DFT results

[PBE] Al4CuPt (No. 97), (100) slab, 12.2 Å thick layer: work function = 4.27 eV
[PBEsol] face-centered cubic Au, (001) slab, 10.2 Å thick layer: work function = 5.17 eV; vs lab value: work function 5.47 eV (fcc, single crystal, (001) face)
[PBEsol] Zr2CN (No. 166), (11-20) slab, 6.5 Å thick layer: work function = 3.29 eV
[RPBE] hexagonal close-packed Pt, (11-20) slab, 9.7 Å thick layer: work function = 4.92 eV; vs lab value: Pt (Fm-3m): work function 5.65 eV (thermionic)
[optB86b-vdW] rock-salt ScS, (110) slab, 3.6 Å thick layer: work function = 3.27 eV
[PBE] lautite (CuAsS) (No. 62), (001) slab, 8.1 Å thick layer: work function = 4.86 eV
[PBEsol] GaRu3 (No. 194), (0001) slab, 10.8 Å thick layer: work function = 4.84 eV
[r2SCAN] NbTi2Zr2N5 (No. 12), (100) slab, 17.9 Å thick layer: work function = 3.68 eV
[PBEsol] PdNiSi2 (Pmmn), (010) surface, 8.2 Å film: work function = 4.90 eV
[PBE] Co, slab cut parallel to the (111) plane, with a thickness of about 14 Å: work function = 4.99 eV
[PBE] Ag (No. 225), (110) slab, 8.6 Å thick layer: work function = 4.15 eV; vs lab value: work function 4.5 eV (single crystal, (110) face)
[rVV10] 3R-NbS2, two-dimensional (2D) nanosheet, 1 monolayer: work function = 6.21 eV
[vdW-DF-cx] Ni2B (I4/mcm), (101) surface, 6.4 Å film: work function = 5.04 eV
[PBE] PbBr2, Sb substituting for Pb in a sheet, 11.1% Sb: work function = 4.41 eV
[PBEsol] VSi2, (0001) film, about 8 Å thick, with W for the outermost V: work function = 4.45 eV
[PBE] TaS2, two-dimensional (2D) nanosheet: work function = 5.08 eV